Simulation summary

constrained RPA (on PBEsol's bands without spin) predicts that Cu3Mg(OH)6Cl2 (space group P-3m1) has an ion-to-ion electron-transfer cost over the orbitals' spread due to hopping of 4.79, a U/W (cRPA, frontier d bands) of 4.29 and a U_cRPA (frontier d bands) of 3.2 eV.
constrained RPA (on PBEsol's bands without spin) predicts that Cu1 O6 Se2 Sr1 (space group C2/c) has an ion-to-ion electron-transfer cost over the orbitals' spread due to hopping of 6.51, a U/W (cRPA, frontier d bands) of 8.52 and a U_cRPA (frontier d bands) of 3.3 eV.